* SrMg₅TeSe₅ in P1: DFT (PBEsol) hole mass (harmonic mean over directions) 0.385 m_e, energy of mixing from SrMg5Te6 and SrMg5Se6 in the C2/m structure 14.27 meV/atom
* Li₂ZnGeO₄ in Pmn2₁: r2SCAN meta-GGA hole mass (harmonic mean over directions) 1.393 m_e